Simulation summary

LAK run on CaCuSn in Imm2, r2SCAN-relaxed structure, a < c < b finished: ballistic conductance per area (across the (001) plane) = 0.216 ×10¹⁵ S/m², ballistic conductance per area (across the (100) plane) = 0.389 ×10¹⁵ S/m², ballistic conductance per area (across the (010) plane) = 0.218 ×10¹⁵ S/m², ballistic conductance per area (across the (110) plane) = 0.383 ×10¹⁵ S/m², ballistic conductance per area (across the (101) plane) = 0.353 ×10¹⁵ S/m², ballistic conductance per area (across the (011) plane) = 0.219 ×10¹⁵ S/m²
TASK run on YCoSi2 in Cmcm (remark: not checked against measurements) finished: ballistic conductance per area (across the (111) plane) = 0.689 ×10¹⁵ S/m², ballistic conductance per area (mean over all planes) = 0.589 ×10¹⁵ S/m²
r2SCAN meta-GGA run on YPtGe2 in Immm, r2SCAN structure, axes a < b < c finished: ballistic conductance per area (across the (001) plane) = 0.277 ×10¹⁵ S/m², ballistic conductance per area (across the (100) plane) = 0.344 ×10¹⁵ S/m², ballistic conductance per area (across the (010) plane) = 0.200 ×10¹⁵ S/m², ballistic conductance per area (across the (110) plane) = 0.327 ×10¹⁵ S/m², ballistic conductance per area (across the (101) plane) = 0.346 ×10¹⁵ S/m², ballistic conductance per area (across the (011) plane) = 0.236 ×10¹⁵ S/m²